First-principles data

Compound & Symmetry & Case & Method & Surface energy [J/m2] \\
\hline
orthorhombic Cd$_4$Se$_3$S & #31 & (230) surface plane & r²SCAN+rVV10 & 0.46 \\
trigonal Fe$_{10}$Al$_6$B & #162 & (21-30) surface plane & r2SCAN meta-GGA & 1.99 \\
SrPdIn4 & Cmcm & (010) surface & r2SCAN meta-GGA & 0.76 \\
orthorhombic KPbPS$_4$ & #62 & (001) surface plane & r²SCAN+rVV10 & 0.30 \\
monoclinic Sc$_2$ZnSi$_2$ & #12 & (311) surface plane & r2SCAN meta-GGA & 1.36 \\
tetragonal In$_4$As$_3$Se & #121 & (111) surface plane & r²SCAN+rVV10 & 0.49 \\
tetragonal MgAs$_2$O$_4$ & #135 & (100) surface plane & r2SCAN meta-GGA & 0.47 \\
tetragonal Bi$_2$PdO$_4$ & #130 & (111) surface plane & r2SCAN meta-GGA & 0.64 \\